Computed values

At the LAK level, monoclinic Ba$_{2}$SrMg$_{3}$O$_{6}$ in C2 shows a mixing energy relative to BaMgO$_{2}$ and SrMgO$_{2}$ in the P3121 structure of 4.043 meV/atom.